Simulation summary

| Crystal | Theory | Remark | Upper-limit estimate of log10(k$_∞$ / s⁻¹) at T = 200 °C | Upper-limit estimate of log10(k$_∞$ / s⁻¹) at T = 300 °C | Upper-limit estimate of log10(k$_∞$ / s⁻¹) at T = 400 °C |
|---|---|---|---|---|---|
| gas-phase reaction AlMe2I → AlMeI + Me | a collision-limit estimate on PBE0-D3(BJ) | not checked against measurements | -18.1 | -11.8 | -7.4 |
| the gas-phase reaction Si(GeH3)F3 → SiF3 + GeH3 | a collision-limit estimate on PBE0-D3(BJ) | not checked against measurements | -17.2 | -11.0 | -6.7 |
| gas-phase reaction Y(NEt2)3 → Y(NEt2)2 + NEt2 | a collision-limit estimate on PBE0-D3(BJ) | not checked against measurements | -17.0 | -10.4 | -5.7 |
| gas-phase reaction VO(OtBu)3 → VO(OtBu)2 + OtBu | a collision-limit estimate on ωB97M(2)//PBE0-D3(BJ) | not checked against measurements | -21.2 | -13.6 | -8.3 |
| the gas-phase reaction MnI2 → MnI + I | a collision-limit estimate on r2SCAN-D4//PBE0-D3(BJ) | not checked against measurements | -17.6 | -11.7 | -7.5 |
| the gas-phase reaction Pd(MeCp)(allyl) → Pd(MeCp) + allyl | a collision-limit estimate on ωB97M(2)//PBE0-D3(BJ) | not checked against measurements | -15.6 | -9.3 | -4.9 |
| gas-phase reaction Ti(NMe2)(OiPr)3 → Ti(OiPr)3 + NMe2 | a collision-limit estimate on r2SCAN-D4//PBE0-D3(BJ) | not checked against measurements | -11.8 | -6.1 | -2.0 |
| gas-phase reaction Pt(iPrCp)2 → Pt(iPrCp) + iPrCp | a collision-limit estimate on ωB97M-V//PBE0-D3(BJ) | not checked against measurements | -15.9 | -9.2 | -4.6 |